First-principles data

At the r2SCAN+rVV10 level, the etch step (*O)3Si(OSi(CH3)3) + HF(g) → (*O)3SiF + Si(CH3)3(OH)(g) (HF replacing OSi(CH3)3) on amorphous SiO2 with 2.1 OSiMe3 and 2.1 OH per nm² (at the Si that starts bonded to O at 1.59, O at 1.61, O at 1.65 and O at 1.65 Å, whose 1.59 Å bond breaks, 1.45 nm² cell) (remark: this method missed its lab check on barriers; one patch of a glass that a learned potential made; one site of one small amorphous model) shows an E_a (from the adsorbed state) of 1.09 eV, an energy of the transition state with respect to the infinitely separated reactants of 0.58 eV and an energy barrier for the back reaction from the adsorbed product complex of 1.01 eV.
At the r2SCAN+rVV10 level, the reaction O-H* + HfCl4 → O-HfCl3* + HCl on OH/NH-covered β-Si₃N₄(0001), with 6.0 OH nm⁻² and 6.0 NH nm⁻² (1.50 nm² cell) (remark: this method missed its lab check on barriers; a lower path may exist; includes a surface proton's move; the slab has a lower form) shows an activation barrier relative to the adsorbed state of 1.61 eV.
According to r2SCAN+rVV10, the reaction Mo(PhEt)2 → Mo(PhEt)* + PhEt* (Mo(PhEt)2 = bis(ethylbenzene)molybdenum) at a full inhibitor layer of pyridine (bound by pyridine → C5H4N* + ½ H2; 4.5 per nm²) on bare TiN(100) surface (1.78 nm² cell) (remark: not checked against measurements; from a constrained structure, not a true saddle; its electronic state is in doubt) has an activation barrier relative to the adsorbed state of 8.59 eV.
At the ωB97M-V//r2SCAN+rVV10 level, the reaction Si2H6(g) → SiH3* + SiH3* (dissociative adsorption; SiH3 goes to the Si atom and SiH3 to the Ge atom) at the two atoms of one dimer (bare Si and bare Ge) on otherwise H-covered Si(001) with a (2×1) reconstruction (2.36 nm² cell) (remark: r2SCAN+rVV10 missed its lab check on barriers) shows an E_a from the adsorbed state of 0.66 eV, an E_TS − E(separated reactants) of 0.02 eV, a reverse activation energy of 2.57 eV and an overall energy barrier (largest rise from any state to a later one) of 0.66 eV.
At the ωB97M-V//r2SCAN+rVV10 level, the etch step (*Si)3SiH + HCl(g) → (*Si)2SiHCl + *SiH (HCl breaking the Si-Si back bond) on Si(111) capped by a monolayer of H, one on each topmost Si (1.15 nm² cell) (remark: r2SCAN+rVV10 missed its lab check on barriers) shows an E_a from the adsorbed state of 1.91 eV, an E_TS − E_separated reactants of 1.79 eV, a reverse activation energy of 1.88 eV and an overall barrier (largest rise from any state to a later one) of 1.91 eV.
At the ωB97M-V//r2SCAN+rVV10 level, the etch step *Al + *OH + HF(g) + NH3(g) → *Al-F + H2O(g) + NH3(g) (HF turning OH into H2O, with NH3 as the proton's relay) on hydroxylated α-Al2O3(0001), with 15.3 bridging OH per nm² (1.37 nm² cell) (remark: not checked against measurements; a lower path may exist; a surface atom is also pulled from its site) shows an E_a from the adsorbed state of 1.62 eV, an E_TS − E_separated reactants of 0.46 eV and an energy barrier of the back reaction from an intermediate of 0.33 eV.
At the optB88-vdW//r2SCAN+rVV10 level, the reaction Ti(NMe2)4 → Ti(NMe2)3* + NMe2* (Ti(NMe2)4 = tetrakis(dimethylamido)titanium) on amorphous HfO2 with 6.7 OH per nm² (1.19 nm² cell) (remark: r2SCAN+rVV10 missed its lab check on barriers; a lower path may exist; includes a rearrangement of the surface; one patch of a glass that a learned potential made) shows an activation barrier relative to the adsorbed state of 1.02 eV.